formula & system & theory & remark & initial-state O 1s core-level binding energy shift relative to the O average in the defect-free film [eV] & initial-state ΔBE(O 1s) vs. the same atom without the defect [eV] \\
\hline
amorphous In-Ga-Zn oxide (In:Ga:Zn = 1:4:1) & O atom (bonded to 1 In, 1 Ga and 1 Zn; 3.40 Å from the defect) at an O vacancy (charge 0; the missing O was bonded to 1 In and 2 Ga; nearest metals Ga at 1.3 Å, In at 1.9 Å, Ga at 2.0 Å, Zn at 3.3 Å and Ga at 3.4 Å) & r2SCAN meta-GGA & not checked against measurements; a learned potential made the glass; with the core hole its sign may differ & -0.55 & 0.06 \\
In-Ga-Zn oxide (amorphous, 1:3:6 metal atomic ratio) & O atom (bonded to 1 In and 3 Zn; 3.58 Å from the defect) at an O vacancy holding one H (charge +1; as H on metal; the missing O was bonded to 1 Ga and 3 Zn; nearest metals Ga at 1.7 Å, Zn at 2.0 Å, Zn at 2.1 Å, Zn at 2.6 Å and Zn at 3.4 Å) & r2SCAN meta-GGA & not checked against measurements; a learned potential made the glass; without the cell's charged background, about 0.2 eV higher per unit of positive charge; with the core hole its sign may differ & -0.11 & 0.15 \\
In-Ga-Zn oxide (amorphous, 1:1:4 metal atomic ratio) & O atom (bonded to 1 Ga and 2 Zn; 2.89 Å from the defect) at an O vacancy holding one H (charge +1; as H on metal; the missing O was bonded to 1 In, 1 Ga and 2 Zn; nearest metals Ga at 1.8 Å, Zn at 2.0 Å, In at 2.5 Å, Zn at 2.6 Å and Ga at 3.2 Å) & r2SCAN meta-GGA & not checked against measurements; a learned potential made the glass; without the cell's charged background, about 0.2 eV higher per unit of positive charge; with the core hole its sign may differ & 0.09 & 0.04 \\
a-GaZnO (Ga:Zn = 5:1) & O atom (bonded to 3 Ga; 2.89 Å from the defect) at interstitial H (charge -1; as a hydroxyl; nearest metals Ga at 2.4 Å, Ga at 2.6 Å, Zn at 2.6 Å, Ga at 2.7 Å and Zn at 2.9 Å) & r2SCAN meta-GGA & not checked against measurements; a learned potential made the glass; metals trap two of the electrons; includes a lasting rearrangement of the glass; without the cell's charged background, about 0.2 eV higher per unit of positive charge; with the core hole its sign may differ & 0.20 & 0.14 \\
amorphous InGaZnO4 with a low mass density of 5.24 g cm⁻³ & O atom (bonded to 3 In and 1 Zn; 3.43 Å from the defect) at an O vacancy holding two H (charge 0; as two H on metals; the missing O was bonded to 1 In, 1 Ga and 1 Zn; nearest metals Ga at 1.7 Å, Zn at 2.0 Å, In at 2.6 Å, Zn at 3.0 Å and In at 3.6 Å) & r2SCAN meta-GGA & not checked against measurements; a learned potential made the glass; includes a lasting rearrangement of the glass; with the core hole its sign may differ & 0.15 & 0.16 \\
a-InGaO (In:Ga = 1:5) & O atom (bonded to 3 Ga; 3.09 Å from the defect) at an O vacancy holding one H (charge -1; as H on metal; the missing O was bonded to 4 Ga; nearest metals Ga at 1.4 Å, Ga at 1.8 Å, Ga at 2.3 Å, Ga at 2.5 Å and Ga at 3.3 Å) & r2SCAN meta-GGA & not checked against measurements; a learned potential made the glass; it may ionize in a larger cell; metals trap two of the electrons, and in HSE06 such forms are almost never as stable as charge +1; without the cell's charged background, about 0.2 eV higher per unit of positive charge; with the core hole its sign may differ & -0.47 & -0.34 \\
amorphous In-Ga-Zn oxide (In:Ga:Zn = 2:3:1) & O atom (bonded to 2 In, 1 Ga and 1 Zn; 2.45 Å from the defect) at an O vacancy with one H 2.6 Å away (charge -1; as H on metal; the missing O was bonded to 3 In; the metals nearest to the vacant site are In at 1.5 Å, In at 2.0 Å, In at 2.3 Å, Ga at 3.1 Å and Zn at 3.2 Å) & r2SCAN meta-GGA & not checked against measurements; a learned potential made the glass; metals trap two of the electrons, and in HSE06 such forms are almost never as stable as charge +1; without the cell's charged background, about 0.2 eV higher per unit of positive charge; with the core hole its sign may differ & -0.15 & -0.14 \\
In-Ga-Zn oxide (amorphous, 5:1:6 metal atomic ratio) & O atom (bonded to 2 In and 2 Zn; 3.61 Å from the defect) at an O vacancy (charge 0; the missing O was bonded to 2 In and 2 Zn; nearest metals In at 1.7 Å, Zn at 1.7 Å, In at 2.4 Å, Zn at 2.7 Å and Zn at 3.1 Å) & r2SCAN meta-GGA & not checked against measurements; a learned potential made the glass; with the core hole its sign may differ & 0.04 & 0.21 \\